Computed values

formula	space group	system	method	remark	result
FePtNi6	Cmcm	-	DFT (PBE)	-	DOS within ~0.4 eV of EF 1.124 states/eV per atom; spin polarisation of the electronic states near the Fermi level -56.71 %; largest local spin magnetic moment μ_spin 2.854 Bohr magnetons
MnFeNi2	Pmmm	-2% biaxial strain in the (001) plane	DFT (PBEsol)	-	DOS within ~0.4 eV of EF 0.977 states/eV per atom; largest local spin magnetic moment μ_spin 2.672 Bohr magnetons; strain energy 12.74 meV/atom; average in-plane normal stress (+ tensile, − compressive) -9.140 GPa
HfVSe₄	P-3m1	-	DFT (r2SCAN)	-	DOS within ~0.4 eV of EF 0.399 states/eV per atom; spin polarisation of the electronic states near the Fermi level 68.46 %; largest local spin magnetic moment μ_spin 1.435 Bohr magnetons
TiTaNbCo₉	P4mm	(110) plane strained biaxially by -1.5%	PW91	-	DOS within ~0.4 eV of EF 1.065 states/eV per atom
ZrPt3SSe7	P3m1	on the lattice of TiPt3SSe7	PBE+D3(BJ)	-	DOS within ~0.4 eV of EF 0.214 states/eV per atom
MoIrSiGe	Pmm2	-	MS2	-	DOS within ~0.4 eV of EF 0.552 states/eV per atom
ZrV₆N₇	R-3	-	rev-vdW-DF2	-	DOS within ~0.4 eV of EF 0.717 states/eV per atom
Hf₃Ti₄N₇	R-3m	16 GPa	SCAN	-	DOS within ~0.4 eV of EF 0.340 states/eV per atom
SiMo₄Ge₇	Pm	-	DFT (r2SCAN)	-	DOS within ~0.4 eV of EF 0.119 states/eV per atom
Pt4Ni4Pd3Si5	Pm	+0.75% shear strain between [010] and [001]	DFT (PBEsol)	-	DOS within ~0.4 eV of EF 0.493 states/eV per atom; strain energy 0.175 meV/atom; tangential stress 0.551 GPa
ScAl2B3N6	P-6m2	-	DFT (r2SCAN)	-	DOS within ~0.4 eV of EF 0.108 states/eV per atom
HfTi₂VO₈	Pmmm	-	DFT (PBEsol)	-	DOS within ~0.4 eV of EF 0.236 states/eV per atom; spin polarisation of the electronic states near the Fermi level 92.85 %; largest local spin magnetic moment μ_spin 0.996 Bohr magnetons
SbB5P6	P-62m	at 2 GPa	PBE+D3(BJ)	-	DOS within ~0.4 eV of EF 0.278 states/eV per atom
WAsI	Pm	(001) plane strained biaxially by -1.5%	vdW-DF-C09	-	DOS within ~0.4 eV of EF 0.503 states/eV per atom; strain energy 5.440 meV/atom; average in-plane normal stress (+ tensile, − compressive) -2.694 GPa
RuPtCu₂Al₈	C222	(001) plane strained biaxially by -1.5%	DFT (r2SCAN)	-	DOS within ~0.4 eV of EF 0.384 states/eV per atom; strain energy 4.512 meV/atom; average in-plane normal stress (+ tensile, − compressive) -3.389 GPa
nickel	I4/mmm	-	rSCAN	doubtful	DOS within ~0.4 eV of EF 1.972 states/eV per atom
LuMn₄Al₈	I4/mmm	-	DFT (PBE)	-	DOS within ~0.4 eV of EF 0.657 states/eV per atom
Co3Ni4Si4	P3m1	-	DFT (PBEsol)	-	DOS within ~0.4 eV of EF 0.747 states/eV per atom
In₃Ag₅O₄	C2/m	5 GPa	DFT (PBEsol)	-	DOS within ~0.4 eV of EF 0.260 states/eV per atom
Y₅Bi₃	P6₃/mcm	using the Y₅Sb₃ cell parameters	WC	-	DOS within ~0.4 eV of EF 0.723 states/eV per atom
Ba₃TaTi₂O₉	P4/mmm	(001) plane strained biaxially by +1%	DFT (PBEsol)	-	DOS within ~0.4 eV of EF 0.187 states/eV per atom; strain energy 2.715 meV/atom; average in-plane normal stress (+ tensile, − compressive) 3.606 GPa
CuFe₅Se₆	P-3m1	-	RPBE	-	DOS within ~0.4 eV of EF 0.929 states/eV per atom; spin polarisation of the electronic states near the Fermi level -16.77 %; largest local spin magnetic moment μ_spin 2.241 Bohr magnetons
Al₆N₅Sb	Cm	-	LAK	-	DOS within ~0.4 eV of EF 0.087 states/eV per atom
TaW₃S₈	Pmm2	-	rSCAN	-	DOS within ~0.4 eV of EF 0.201 states/eV per atom